Computed values

Sr2Pt3AuGa4 (C222, orthorhombic), Ge_Ga center (site 1 of 3), 1 out of 12 / r2SCAN / unit-cell parameter a: 6.342 angstrom / unit-cell edge length b: 6.421 angstrom / length of lattice vector c: 9.923 angstrom / average bond length at the dopant site (4 nearest neighbors): 2.544 angstrom / relative change in mean atomic volume: -0.094 %
K2Sb2STeSe2 (P1) / HSE06 / average distance from Te to its 2 nearest neighbors: 2.925 angstrom
W2MoSe2Te4 (P-6m2, hexagonal), neutral V_Se center, cell size N_atoms = 36 / rVV10 (remark: doubtful: the moment doesn't fit the electron count, so bands are partly filled on this k-mesh) / net spin magnetisation per cell: 0.507 Bohr magnetons / largest on-site spin moment: 0.165 Bohr magnetons
ordered Ga0.8Al0.2P0.4Sb0.6 (Cm, monoclinic), Se_P center (next to 1 Al and 3 Ga), 1 out of 6 / HSE06 / calculated energy separation between the highest filled and lowest empty states: 0.000 eV
HfPd5In4 (P4/mmm, tetragonal) / PBEsol / atomic volume: 17.4 Å3/atom
MgTaIrZn (F-43m), Cu substituting for Ir, 1 in 8 / r2SCAN / unit-cell parameter a: 6.286 angstrom / average bond length at the dopant site (8 nearest neighbors): 2.700 angstrom / relative change in mean atomic volume: 0.011 %
Sn2PtS5Se, two-dimensional structure / PBEsol (remark: doubtful) / ionization potential (IP): 6.15 eV
Cr5Ir (P4/mmm, tetragonal) / PBEsol+DMFT / largest screened d-shell local moment in the paramagnetic phase: 0.916 Bohr magnetons / maximum short-time (τ = 0) d-shell moment: 2.277 Bohr magnetons
NiYb(010) surface (Pnma, orthorhombic), film thickness 11.7 Å / BEEF-vdW / work function: 3.35 eV
6R-TaS2 (R3m, rhombohedral), Sn_Ta center (site 2 of 2), 1 out of 8 / rVV10 / substitution energy E_sub: 3.92 eV
NbMn4In (F-43m, cubic), Ge_In center, 1 out of 4 / PBEsol / substitution energy E_sub: -0.23 eV
GaAl5As3Sb3 (Pmm2, orthorhombic), Sn_Sb center (site 1 of 3), 1 out of 6 / r2SCAN (remark: doubtful) / substitution energy E_sub: 1.20 eV
Pt3Ni5 (Cmmm), neutral Pt vacancy (next to 10 Ni and 2 Pt), 32-atom cell / optPBE-vdW / average DOS within approximately ±0.4 eV of the Fermi level: 1.537 states/eV per atom / near-E_F spin polarization: -43.70 % / net spin magnetisation per cell: 16.46 Bohr magnetons / largest on-site spin moment: 0.734 Bohr magnetons
MnIr2Al3 (P4/mmm), (110) surface, 8.3 Å film / HSE12 / average DOS within approximately ±0.2 eV of the Fermi level: 0.311 states/eV per atom / near-E_F spin polarization: -21.40 % / largest on-site spin moment: 4.481 Bohr magnetons
K2CuP (Cmcm, orthorhombic), neutral Cu_i center, 32-atom supercell, elemental reference states / r2SCAN / E_f: 2.69 eV
Na2CaPbCl6 (R3, rhombohedral) / DD-r2SCANH / calculated largest gap near E_F: 7.048 eV / calculated energy separation between the highest filled and lowest empty states: 7.048 eV
CsVCl6(010) surface (C2/m, monoclinic), film thickness 6.9 Å / WC / electron affinity χ: 5.85 eV
ordered Ba0.75Sr0.25Au (Im-3m, cubic), neutral V_Ba center, 32-atom supercell, elemental reference states / PBEsol / E_f: 1.81 eV
PtTe2 (P63mc, hexagonal) / rev-vdW-DF2 / average DOS within approximately ±0.2 eV of the Fermi level: 0.342 states/eV per atom
Bi2SbTe(11-20) surface (R-3m, rhombohedral), film thickness 13.8 Å / r2SCAN (remark: doubtful) / average DOS within approximately ±0.2 eV of the Fermi level: 0.275 states/eV per atom
Ta5GaSi2 (Fmmm), Zn substituting for Ga, 1 in 4 / MACE-MPA-0 (machine-learned potential) / substitution energy E_sub: 0.78 eV
Ba3Cu2O6 (I4/mmm, tetragonal) / PBEsol / elastic stiffness coefficient c33: 169.0 GPa / elastic stiffness coefficient c44: 42.47 GPa / Poisson's ratio (Hill): 0.299 / polycrystalline longitudinal sound velocity: 5.104 km s⁻¹ / polycrystalline transverse sound velocity: 2.732 km s⁻¹ / elastic-constant Debye temperature T_D: 370.2 K
Zr4Cu3(110) surface (I4/mmm, tetragonal), film thickness 11.4 Å / r2SCAN / specific surface energy: 1.76 J/m2
LaCrS3 (Pnma, orthorhombic), P_S center (next to 2 Cr), 1 out of 24 / PET-OMat-S (machine-learned potential) / substitution energy E_sub: 1.67 eV
YAl (Pm-3m), neutral Al vacancy, 32-atom cell / vdW-DF2 / average DOS within approximately ±0.4 eV of the Fermi level: 0.549 states/eV per atom
V2O3 (C2/m, monoclinic) / EV93 / average DOS within approximately ±0.2 eV of the Fermi level: 0.637 states/eV per atom
YScRhPt (P4mm, tetragonal), neutral Y_Sc center, 32-atom supercell, elemental reference states / r2SCAN / E_f: 0.29 eV
W5RuIr4(110) surface (P4/mmm, tetragonal), film thickness 7.8 Å / r2SCAN / work function: 4.84 eV
Y5Ge3O (P63/mcm, hexagonal), La_Y center (8-fold site), 1 out of 20 / PBEsol / average DOS within approximately ±0.4 eV of the Fermi level: 0.411 states/eV per atom
Ga3Al2BAs6 (P3m1, trigonal), Si_Al center (site 1 of 2), 1 out of 6 / HSE06 (remark: doubtful: it includes the strain energy of another functional's geometry) / substitution energy E_sub: 2.12 eV
Mn2FePtNi2(110) surface (P4mm, tetragonal), film thickness 3.8 Å / PBEsol / average DOS within approximately ±0.2 eV of the Fermi level: 0.807 states/eV per atom / near-E_F spin polarization: -37.57 % / largest on-site spin moment: 3.808 Bohr magnetons
ScIrCoGa(110) surface (F-43m, cubic), film thickness 10.7 Å / LDA / net magnetic moment μ: 0.02 μB/atom